Simulation summary

Formula & Case & Method & Remark & Mo_Si defect formation energy with chemical potentials from solid Mo and solid Si [eV] & Solute segregation energy (zero at the corresponding site 5.1 Å deep, negative where this site is more stable) [eV] \\
\hline
Si-terminated PtSi(011) surface with one Si atom at 3.1 Å depth replaced by Mo & b < a < c setting, Mo relaxes off-site & RPBE on rescaled rev-vdW-DF2 geometries & the same calculation in rev-vdW-DF2 missed its lab check on pure metals; a host atom moved far off its site & 2.27 & -0.77 \\